Computed values

- Mg3Rh2 [P4/mbm, no. 127]: r2SCAN Re(ε) at 633 nm -3.1, imaginary part of the relative permittivity at 633 nm 17
- C27H26O5S [P1, no. 1]: r2SCAN+rVV10 ⟨q_Bader⟩(C) 0.15 e, ⟨q_Bader⟩(H) 0.05 e, ⟨q_Bader⟩(O) -1.11 e, ⟨q_Bader⟩(S) 0.02 e
- C15H12N2O [P-1]: r2SCAN+rVV10 ⟨q_Bader⟩(C) 0.20 e, ⟨q_Bader⟩(H) 0.06 e, ⟨q_Bader⟩(O) -1.19 e, ⟨q_Bader⟩(N) -1.28 e
- ordered BaIn0.75Ga0.25 [Pmm2, no. 25]: r2SCAN unscreened plasma frequency 0.95 eV, r.m.s. Fermi speed 2.08 ×10⁵ m/s, product of resistivity and mean free path 123 ×10⁻¹⁶ Ω m², lowest plasma frequency ωp 0.71 eV, maximum plasma frequency 1.20 eV, ρλ along the most favorable axis 77.4 ×10⁻¹⁶ Ω m²
- URuSn [P-62m], 99Ru Mössbauer spectrum: r2SCAN average Mössbauer isomer shift (IS) referenced to ruthenium metal -0.13 mm/s
- ordered SrAuAs0.5P0.5 [P-6m2, no. 187]: r2SCAN shear elastic modulus 38.7 GPa, Young modulus 97.2 GPa, Poisson ratio 0.26, ρ_calc 7.79 g/cm³, hydrostatic bulk modulus 62.8 GPa, universal anisotropy factor AU 0.40
- Ca2CuAu4Si3 [P-4m2, no. 115]: r2SCAN calculated fundamental gap including spin–orbit effects 0.00 eV
- Sc4Ir5Al [P4/mmm, no. 123]: r2SCAN wavelength of the reflectance dip 400 nm, reflectivity at the dip 30 %